Computed values

With r2SCAN, we obtain for orthorhombic Ta2O3Cl3 in Amm2, no. 38 (gap: G0W0, wavelength: 419, thickness: 500) a calculated Kane energy parameter of the lowest vertical band-to-band transition of 0.00 eV. With r2SCAN, we obtain for Zn2Sn3Te5 in R3m a calculated Kane energy parameter of the lowest vertical band-to-band transition of 0.42 eV. With r²SCAN+rVV10, we obtain for orthorhombic GaNaAs4 in Pnma, no. 62 (gap: G0W0, wavelength: 589, thickness: 30) a calculated Kane energy parameter of the lowest vertical band-to-band transition of 0.00 eV. Calculations on monoclinic Mg3P8Te3 in P21/m, no. 11 with r²SCAN+rVV10 yield a calculated Kane energy parameter of the lowest vertical band-to-band transition of 1.54 eV. With r2SCAN, we obtain for hexagonal TiF2 in P63/mmc, no. 194 a calculated Kane energy parameter of the lowest vertical band-to-band transition of 1.00 eV and a calculated absorption onset offset E_onset − Eg of 0.03 eV. With r2SCAN, we obtain for 2H beta-GaSe a calculated Kane energy parameter of the lowest vertical band-to-band transition of 3.26 eV. With r2SCAN, we obtain for BiNbO4 in C2/c (gap: HSE06, wavelength: 450, thickness: 500) a calculated Kane energy parameter of the lowest vertical band-to-band transition of 2.35 eV. With r2SCAN, we obtain for trigonal Au3GdO6 in P-3m1, no. 164 (gap: HSE06, wavelength: 589, thickness: 500) a calculated Kane energy parameter of the lowest vertical band-to-band transition of 0.46 eV.